Calculated properties

Task: estimate the GGA-PBEsol result for a neutral O-site vacancy (3-fold site) in MnCa<sub>2</sub>SbO<sub>6</sub> (C2/m, monoclinic) (40-atom simulation cell, with respect to the elemental phases) (remark: not the ground state).
Answer: formation energy 3.11 eV

Q: What does rVV10 give for a neutral Se-site vacancy (site 2 of 6) in PtHf<sub>4</sub>Se<sub>6</sub>Te<sub>4</sub> (P3m1, trigonal) (45-atom simulation cell, with respect to the elemental phases)?
A: The formation energy is 3.46 eV.

Q: What does r²SCAN give for a neutral Te-site vacancy (8-fold site) in Au<sub>2</sub>Y<sub>7</sub>Te<sub>2</sub> (Imm2, orthorhombic) (33-atom simulation cell, with respect to the elemental phases)?
A: The formation energy is 4.47 eV.

Task: estimate the r²SCAN result for neutral antisite Ni on the Pt sublattice in Ni<sub>4</sub>PtCo<sub>2</sub>Fe (P4mm, tetragonal) (32-atom simulation cell, with respect to the elemental phases).
Answer: formation energy 0.44 eV

Task: estimate the r²SCAN+SOC result for a neutral interstitial B atom in Al<sub>10</sub>CuMo (P-1, triclinic) (36-atom simulation cell, with respect to the elemental phases) (remark: doubtful: it includes the strain energy of another functional's geometry).
Answer: formation energy 1.01 eV

Task: estimate the HSE06 result for a neutral N self-interstitial in InTi<sub>3</sub>N (Cmmm, orthorhombic) (30-atom simulation cell, with respect to the elemental phases) (remark: doubtful: it includes the strain energy of another functional's geometry).
Answer: formation energy -1.15 eV

Task: estimate the BEEF-vdW result for neutral antisite In on the Al sublattice in Al<sub>2</sub>Ga<sub>3</sub>InP<sub>6</sub> (C2, monoclinic) (36-atom simulation cell, with respect to the elemental phases) (remark: doubtful: it includes the strain energy of another functional's geometry).
Answer: formation energy 1.20 eV

Q: What does PET-OMAD-S (machine-learned potential) give for neutral antisite Al on the P sublattice (site 2 of 2) in Al<sub>3</sub>NP<sub>2</sub> (P6<sub>3</sub>mc, hexagonal) (48-atom simulation cell, with respect to the elemental phases)?
A: The formation energy is 3.58 eV.

Q: What does r²SCAN+rVV10 give for a neutral interstitial H atom in Bi<sub>9</sub>La<sub>2</sub>Ca (P4/mmm, tetragonal) (24-atom simulation cell, with respect to the elemental phases)?
A: The formation energy is 1.01 eV.

Q: What does LDA give for neutral antisite Te on the In sublattice (site 3 of 3) in InTe (C2/m, monoclinic) (36-atom supercell, In-rich conditions) (remark: doubtful: it includes the strain energy of another functional's geometry)?
A: The formation energy is 2.32 eV.

Task: estimate the GGA-PBEsol result for neutral antisite Al on the Ni sublattice (site 1 of 4) in Al<sub>6</sub>CuNi<sub>4</sub>Pt (P4mm, tetragonal) (24-atom simulation cell, with respect to the elemental phases).
Answer: formation energy 2.08 eV

Task: estimate the HSE06 result for neutral antisite Ti on the Sr sublattice in cubic TiSrO<sub>3</sub> (Pm-3m, cubic) (40-atom simulation cell, with respect to the elemental phases) (remark: doubtful: it includes the strain energy of another functional's geometry).
Answer: formation energy 3.76 eV

Q: What does HSE06+D3(BJ) give for a neutral Se-site vacancy (site 2 of 5) in Pt<sub>4</sub>HfSe<sub>10</sub> (P-3m1, trigonal) (45-atom simulation cell, with respect to the elemental phases) (remark: doubtful: it includes the strain energy of another functional's geometry)?
A: The formation energy is 2.51 eV.

Q: What does TM give for neutral antisite Si on the Ta sublattice in WTa<sub>2</sub>HfSi<sub>2</sub> (Fmm2, orthorhombic) (36-atom simulation cell, with respect to the elemental phases) (remark: doubtful: it includes the strain energy of another functional's geometry)?
A: The formation energy is 1.83 eV.

Task: estimate the r²SCAN result for a neutral Sb-site vacancy (next to 8 Cs and 3 K) in ordered Cs<sub>2</sub>Rb<sub>0.5</sub>K<sub>0.5</sub>Sb (P-6m2, hexagonal) (32-atom simulation cell, with respect to the elemental phases).
Answer: formation energy 3.05 eV

Q: What does SG4 give for a neutral Au vacancy in RhAuCu2 (P4/mmm) (32-atom cell, from the pure elements) (remark: doubtful: it includes the strain energy of another functional's geometry)?
A: The formation energy is 1.51 eV.